r2SCAN+rVV10 gives the reaction HfCp(NMe2)3 → C11H22HfN3* + H* (by C-H scission; HfCp(NMe2)3 = (cyclopentadienyl)tris(dimethylamido)hafnium) at a full inhibitor layer of butanoic acid (bound by nPrCOOH → C4H7O2* + ½ H2; 6.1 per nm²), less one molecule per cell, on bare Cu(111) slab (supercell area of 1.48 nm²) (remark: an unconfirmed saddle; the inhibitors move aside, over an unknown barrier) an interatomic distance between the reacting carbon and hydrogen atoms at the transition state of 1.88 Å, an interatomic distance between the reacting hydrogen and copper atoms at the transition state of 2.02 Å and an interatomic distance between the reacting carbon and copper atoms at the transition state of 3.64 Å.
r2SCAN+rVV10 gives the reaction Ru(tmm)(CO)3 → C7H5O3Ru* + H* (by C-H scission; Ru(tmm)(CO)3 = tricarbonyl(trimethylenemethane)ruthenium) at a full inhibitor layer of pinacolborane (bound by HBpin → BC6H12O2* + ½ H2; 2.5 per nm²) on bare Ru(0001) slab (supercell area of 1.57 nm²) (remark: the inhibitors move aside, over an unknown barrier) an interatomic distance between the reacting carbon and hydrogen atoms at the transition state of 1.65 Å, an interatomic distance between the reacting hydrogen and ruthenium atoms at the transition state of 1.63 Å and an interatomic distance between the reacting carbon and ruthenium atoms at the transition state of 2.08 Å.
r2SCAN+rVV10 predicts that the reaction Mo(cht)(CO)3 → C10H7MoO3* + H* (by C-H scission, on the surface's metal atoms; Mo(cht)(CO)3 = tricarbonyl(cycloheptatriene)molybdenum) at a full inhibitor layer of acetylacetone (enol) (bound by Hacac → C5H7O2* + ½ H2; 3.4 per nm²), less one molecule per cell, on TiN (100), bare (supercell area of 1.78 nm²) (remark: an unconfirmed saddle) has an interatomic distance between the reacting carbon and hydrogen atoms at the transition state of 1.77 Å, an interatomic distance between the reacting hydrogen and titanium atoms at the transition state of 1.99 Å and an interatomic distance between the reacting carbon and titanium atoms at the transition state of 3.54 Å.
r2SCAN+rVV10 gives the reaction Hf(NMe2)4 → C8H23HfN4* + H* (by C-H scission; Hf(NMe2)4 = tetrakis(dimethylamido)hafnium) at a full inhibitor layer of 1-hexene (bound by BuCHCH2 → C6H11* + ½ H2; 3.4 per nm²), less one molecule per cell, on bare W(110) (1.48 nm² cell) an interatomic distance between the reacting carbon and hydrogen atoms at the transition state of 1.69 Å, an interatomic distance between the reacting hydrogen and tungsten atoms at the transition state of 1.82 Å and an interatomic distance between the reacting carbon and tungsten atoms at the transition state of 2.64 Å.
r2SCAN+rVV10 gives the reaction Ru(EtCp)2 → C14H17Ru* + H* (by C-H scission; Ru(EtCp)2 = bis(ethylcyclopentadienyl)ruthenium) at a full inhibitor layer of butanethiol (bound by BuSH → C4H9S* + H*; 2.5 per nm²), less one molecule per cell, on TiC (100), bare (supercell area of 1.21 nm²) (remark: an unconfirmed saddle) an interatomic distance between the reacting carbon and hydrogen atoms at the transition state of 1.37 Å, an interatomic distance between the reacting hydrogen and titanium atoms at the transition state of 2.06 Å and a C–C distance at the reaction center in the transition-state structure of 1.51 Å.
r2SCAN+rVV10 gives the reaction Hf(NMe2)4 → C8H23HfN4* + H* (by C-H scission; Hf(NMe2)4 = tetrakis(dimethylamido)hafnium) at a full inhibitor layer of butanethiol (bound by BuSH → C4H9S* + H*; 4.4 per nm²) on bare NiSi(010) slab cut from the Pnma cell with b as its shortest edge (supercell area of 1.13 nm²) (remark: the slab has a lower form) an interatomic distance between the reacting carbon and hydrogen atoms at the transition state of 1.96 Å, an interatomic distance between the reacting hydrogen and silicon atoms at the transition state of 2.34 Å and an interatomic distance between the reacting carbon and silicon atoms at the transition state of 3.42 Å.
r2SCAN+rVV10 predicts that the reaction Hf(NMe2)4 → C8H23HfN4* + H* (by C-H scission; Hf(NMe2)4 = tetrakis(dimethylamido)hafnium) at a full inhibitor layer of (dimethylamino)trimethylsilane (bound by SiMe3(NMe2) → SiC5H14N* + H*; 2.7 per nm²), less one molecule per cell, on adsorbate-free (111) surface of CoSi2 whose outermost trilayer is Si-Co-Si (supercell area of 1.10 nm²) has an interatomic distance between the reacting carbon and hydrogen atoms at the transition state of 1.59 Å, an interatomic distance between the reacting hydrogen and silicon atoms at the transition state of 1.88 Å and an interatomic distance between the reacting carbon and silicon atoms at the transition state of 3.05 Å.
r2SCAN+rVV10 predicts that the reaction Hf(NMe2)4 → C8H23HfN4* + H* (by C-H scission; Hf(NMe2)4 = tetrakis(dimethylamido)hafnium) at a full inhibitor layer of pyridine (bound by pyridine → C5H4N* + ½ H2; 4.2 per nm²), less one molecule per cell, on bare Pt(111) (1.67 nm² cell) has an interatomic distance between the reacting carbon and hydrogen atoms at the transition state of 1.60 Å, an interatomic distance between the reacting hydrogen and platinum atoms at the transition state of 1.66 Å and an interatomic distance between the reacting carbon and platinum atoms at the transition state of 2.51 Å.
r2SCAN+rVV10 gives the reaction Hf(NMe2)4 → C8H23HfN4* + H* (by C-H scission, on the surface's metal atoms; Hf(NMe2)4 = tetrakis(dimethylamido)hafnium) at a full inhibitor layer of bis(dimethylamino)dimethylsilane (bound by SiMe2(NMe2)2 → SiC4H12N* + C2H6N*; 1.3 per nm²), less one molecule per cell, on bare TaN(100) (cubic, distorted) (supercell area of 1.54 nm²) (remark: the ideal slab's distortion is peculiar to this cell) an interatomic distance between the reacting carbon and hydrogen atoms at the transition state of 1.40 Å, an interatomic distance between the reacting hydrogen and tantalum atoms at the transition state of 4.23 Å and an interatomic distance between the reacting carbon and tantalum atoms at the transition state of 3.45 Å.
r2SCAN+rVV10 gives the reaction Hf(NMe2)4 → C8H23HfN4* + H* (by C-H scission; Hf(NMe2)4 = tetrakis(dimethylamido)hafnium) at a full inhibitor layer of aniline (bound by aniline → C6H6N* + ½ H2; 3.0 per nm²), less one molecule per cell, on bare Rh(111) slab (supercell area of 0.99 nm²) (remark: r2SCAN+rVV10's magnetism here may be an artefact) an interatomic distance between the reacting carbon and hydrogen atoms at the transition state of 1.53 Å, an interatomic distance between the reacting hydrogen and rhodium atoms at the transition state of 1.67 Å and an interatomic distance between the reacting carbon and rhodium atoms at the transition state of 2.48 Å.